Calculated properties

HSE06 run on zincite (zinc oxide), Rh atom occupying a Zn lattice site (Rh_Zn), charge 0, spin 3/2, about C3v symmetry, nucleus: Rh with 4 O at 2.11 to 2.14 Å, part of the defect and with the most spin (remark: transition-metal guests' couplings missed their lab check; the orbital term is left out, and may be large) finished: ¹⁰³Rh isotropic hyperfine coupling constant A_iso = 58.3 MHz, anisotropic ¹⁰³Rh hyperfine constant b (A∥ = a + 2b) = 0.89 MHz